Compound, Space group, System, Functional, Remark, Result
reactant complex of the gas-phase ligand exchange PtH2(CH3)Cp + AlH3 → PtH3Cp + AlH2(CH3), -, multiplicity: singlet, ωB97X-D3(BJ), -, Al-C distance (bond that the reaction forms) 3.11 Å; Al-C Mayer bond order (bond that the reaction forms) 0.04
wurtzite GaN, P63mc, "interstitial Pt, charge +3, spin 1/2, about C1 symmetry, nucleus: Ga with 4 N at 1.89 to 1.99 Å and 1 Ga at 2.73 Å, 3.94 Å from the atom with the most spin", r2SCAN on HSE06 geometries, this charge is never the stable one; the isotropic part lacks core polarization; in a test radical the isotropic part was over 25% off the all-electron value, isotropic ⁶⁹Ga hyperfine coupling a 16.2 MHz; axial ⁶⁹Ga hyperfine coupling b (A∥ = a + 2b) 7.50 MHz
pristine RuAl(110), -, "ordered monolayer of the thiol C11H24S (R-SH → RS* + ½ H2, R = undecyl), 5.32 molecules per square nanometre, with 2 in the computational cell", rev-vdW-DF2, this kind of calculation missed its lab check; r2SCAN+rVV10's magnetism here may be an artefact, "monolayer thickness (from the uncoated surface's top atom to the molecules', not counting H) 14.7 Å"
F-Si(110) surface with each top Si atom singly terminated, -, "etch step F2(g) → F (on the site's neighbour Si) + F (on the site's own Si), with the surface's Si-Si parted (the first reaction of F2 near the Si-Si back bond of (*Si)(*SiF)2SiF), simulation box with 1.25 nm² in-plane area", transition-state theory on r2SCAN+rVV10, this method missed its lab check on barriers; another bond may react more easily, "log10 of the rate of crossing the barrier in s⁻¹ (from the gas at 1 Torr, per free site, 25 °C) 3.4; log10 of the rate of crossing the barrier in s⁻¹ (from the gas at 1 Torr, per free site, 250 °C) 3.5; log10 of the rate of crossing the barrier in s⁻¹ (from the gas at 1 Torr, per free site, 600 °C) 3.7; log10 of the rate constant of crossing the barrier in s⁻¹ (from the adsorbed state, 25 °C) 10.3; log10 of the rate constant of crossing the barrier in s⁻¹ (from the adsorbed state, 250 °C) 11.1"
ordered inverse spinel zinc orthostannate, P4_122, "Ni-on-Sn substitution, using elemental reference phases for the atomic chemical potentials", rev-vdW-DF2 with HSE06 band edges, not checked against measurements, formation energy with Fermi level in mid gap 2.86 eV; most stable charge with Fermi level in mid gap 0.00 e
O interstitial in amorphous In-Ga-O (In:Ga = 1:1), -, "at a site where it rests at charge 0 as a peroxide ion, with O bonded to Ga at 1.89 Å, In at 2.21 Å, and O bonded to In at 2.15 Å, Ga at 2.27 Å, In at 2.37 Å", HSE06 (relaxed in HSE06), "a learned potential made the glass; not checked against measurements, and a related check on crystals missed; one site in one model", transition level below conduction band (0/-1) 1.20 eV; transition level below conduction band (-1/-2) 1.30 eV; transition level above valence band (0/-2) 1.36 eV; transition level above valence band (0/-1) 1.41 eV; transition level above valence band (-1/-2) 1.31 eV
hydroxylated m-HfO2(-111) with terminal and bridging OH coverages of 2.3 and 2.3 nm⁻², -, "Zn atom (in HOZn; bonded to O, and to 2 O of the surface) of the adsorbed product of the step O-ZnEt* + H2O → O-Zn(OH)* + C2H6 (earlier: ZnEt2 binds at O-H and loses Et as C2H6), adsorbate coverage of 0.76 per nm²", HSE06 ΔSCF on r2SCAN+rVV10 geometries, not checked against measurements; the product may have lower forms, core-level Zn 2p3/2 binding-energy shift (relative to Zn bonded to 2 C in gaseous ZnEt2) -0.75 eV
regular Si-N bond near the nitridated SiO2/4H-SiC interface on either polar face of 4H-SiC, -, "1.6 Å into the amorphous SiO2 from interface 1, the Si face, (0001), of 4H-SiC against nitrided SiO2, total charge 0, reaction: Si-N + H2O → Si-OH + H-N", r2SCAN+rVV10, one path at one site in one model; may include a change elsewhere in the stack; not checked against measurements, forward barrier 1.33 eV; reverse barrier 0.95 eV; reaction energy (final less initial state) 0.37 eV
amorphous In-Ga-Zn oxide (In:Ga:Zn = 2:1:1), -, "O atom (neighbours Zn at 1.85 Å (which has 4 O), Zn at 1.97 Å (4 O), In at 2.19 Å (5 O), Zn at 2.28 Å (5 O); 2.81 Å from the defect) at an O vacancy with one H 2.2 Å away (charge -1; as H on metal; the missing O was bonded to 1 In and 2 Ga; the metals nearest to the vacant site are Ga at 1.0 Å, Ga at 1.8 Å, In at 2.7 Å, In at 3.0 Å and Zn at 3.4 Å)", r²SCAN, "such values missed their lab check; a learned potential made the glass; metals trap two of the electrons, and in HSE06 such forms are almost never as stable as charge +1", quadrupole coupling C_Q of ¹⁷O -2.53 MHz; field-gradient asymmetry η 0.41
Pd2Al3, P-3m1, "D5₁₃ structure, (10-11)[-12-10] shear, all other stress components relaxed", r²SCAN, "the indices depend on the axes' setting, which may be turned 180° about c from the usual one", strain normal to the plane (at 21% shear strain) 0.1 %
single quintuple layer of AlGaTe3 in the α-In2Se3 type with Te-Al-Te-Ga-Te atomic sheets from the bottom, -, "the polar form is the one with its fourfold metal below, in a form with one fourfold metal, as in the reversed form, but sheared, on its own relaxed lattice", LDA, "not checked against measurements; rough, as the gap is nearly or fully closed; the gap closes away from the polar form, so it's sensitive to the k-mesh; the polar form is unstable", energy relative to the polar form -257.09 meV per 5-atom cell
adsorbate-free Ir(111), -, "band of the rock of CH3 bonded to N (mixed with the antisymmetric N-C stretch of CH3 bonded to N; the 3rd highest in wavenumber of 4 such; 5 modes per cell) at the reacting site after the step Hf(NMe2)4 → Hf(NMe2)3* + NMe2*, computational cell 1.0 nm² in area", rev-vdW-DF2, not checked against measurements; the product may have lower forms, "infrared intensity (per cell, field normal to the surface) 0.2 km/mol"
GaP (gallium phosphide), -, "complex formed by a P vacancy defect and a Cd-on-Ga substitution, charge +1, spin 1/2, about Cs symmetry, nucleus: P with 4 Ga at 2.36 Å, 5.79 Å from the atom with the most spin, mean of 2 alike", r2SCAN on HSE06 geometries, this charge is never the stable one; the isotropic part lacks core polarization, isotropic ³¹P hyperfine coupling a 15.2 MHz; axial ³¹P hyperfine coupling b (A∥ = a + 2b) 1.40 MHz
α-cristobalite SiO2(101) with 4.9 single silanols per nm², -, "band of the bend of OH bonded to Si (mixed with the Si-O stretch of OH bonded to Si; motion of the slab's own bonds; the higher in wavenumber of 2 such; 2 modes per cell) at the reacting site before the step O-SiMe3* + SiCl4 → O-SiCl3* + SiMe3Cl (earlier: SiMe3(NMe2) binds at O-H and loses NMe2 as HNMe2), 1.6 nm² cell", PBEsol, such values missed their lab check in r2SCAN+rVV10, harmonic wavenumber (intensity-weighted mean) 978 cm-1
surface reaction Mo((CH3)3CN)2Cl2(a) → Mo(CH3C(CH2)(CH3)N)((CH3)3CN)Cl2(a) + H(a) on Mo(110) with a preadsorbed Cl density of 6.8 nm⁻², -, slab area 1.75 × 10⁻¹⁴ cm² per cell, harmonic transition-state theory on rev-vdW-DF2, "this method missed its lab check on clean surfaces' barriers; a ligand has nearly left the adsorbed molecule; may be too fast, as any rise to the separated fragments isn't counted", log10 of the forward rate constant in s⁻¹ (200 °C) 3.8; log10 of the forward rate constant in s⁻¹ (300 °C) 5.3; log10 of the forward rate constant in s⁻¹ (400 °C) 6.4
4H-silicon carbide, -, "complex formed by a Ti-on-Si substitution and a S-on-C substitution, 4H polytype, charge 0, spin 1, on the quasi-cubic site of C and the quasi-cubic site of Si, about C3v symmetry, nucleus: S with 3 Si at 2.16 to 2.17 Å and 1 Ti at 2.31 Å, part of the defect, 2.31 Å from the atom with the most spin", HSE06, the isotropic part lacks core polarization, principal ³³S hyperfine value (smallest in size) -13.5 MHz; principal ³³S hyperfine value (middle in size) -13.5 MHz; principal ³³S hyperfine value (largest in size) -13.6 MHz
reaction Rh(acac)(cod)* → Rh(cod)* + acac* on Rh(211) precovered with 11.2 B per nm², -, "1.78 nm² cell, acac: acetylacetonate, cod: 1,5-cyclooctadiene", rev-vdW-DF2, this method missed its lab check on clean surfaces' barriers; the clean surface was searched harder than the layer; it binds differently on the clean surface, "energy of the transition state less that on the clean surface, both relative to the gas 0.63 eV"
In at the coincidence interface of Ru(0001) with Al-terminated α-Al2O3(0001), -, "one solute atom per 0.76 nm², matched at 3:1 surface cells, rotated by 30°, Al2O3 strained by -1.6% and -1.6%", PBEsol, "the same calculation in r2SCAN missed its lab check; an idealized interface, with no sites tried inside the Al2O3; the cell's two interfaces act on each other across the thin layer; a lower structure may exist; a lower, rearranged form isn't counted", Rice-Wang change in the work of separation per solute atom (negative if embrittling) (solute on the Ru fracture surface) -2.71 eV
regular O atom (as a self-trapping site) near the interface of amorphous HfO2 on amorphous InGaZn4O7, -, "interface 1, depth 2.3 Å into a-InGaZn4O7, CN(Ga) = 1, CN(In) = 1, CN(Zn) = 1", HSE06, one site in one model; shallow levels aren't counted, stable charge across the gap of amorphous InGaZn4O7 0.00 e
InAlP2, P-4m2, Be-on-Al substitution, r2SCAN with HSE06 band edges, this method missed its lab check, highest stable charge 0.00 e; lowest stable charge -1 e
AlN (aluminum nitride), -, "Al antisite on the N site, spin-polarized, total moment 1 μB at charge state +3 and 0 μB at charge state +2, not the lowest-energy structure but a metastable one at charge state +2", r²SCAN, one charge is never the lowest (negative U), mass-weighted displacement ΔQ between the charge states (+3/+2) 1.75 amu^½ Å; largest displacement of an atom between the charge states (+3/+2) 0.17 Å
[WOF5(OH)]³⁻ anion in water, -, "pentagonal bipyramidal, doublet", ωB97M-V/SMD//B3LYP-D4 with no outer waters, -, intrinsic atomic orbital charge on W 2.06 e; mean intrinsic atomic orbital charge per F ligand -0.69 e; intrinsic atomic orbital charge on the oxo ligand -1.04 e; intrinsic atomic orbital charge on the hydroxide ligand -0.56 e; intrinsic atomic orbital charge on the most positive H 0.371 e; spin population on W 0.82
stibnite antimony trisulfide, -, "Ca-on-Sb substitution, Wyckoff position 4c, coordinated by 6 S at an average distance of 2.84 Å", r2SCAN+rVV10, -, Bader charge of the Ca atom (defect charge +1) 1.53 e; Bader charge of the Ca atom (defect charge -1) 1.53 e
gas-phase protolysis SiH(N(CH3)2)3 + HCOOH → Si(N(CH3)2)3(OCHO) + H2, -, -, r2SCAN-D4//ωB97X-D3(BJ), -, reaction enthalpy at 298 K -110.4 kJ/mol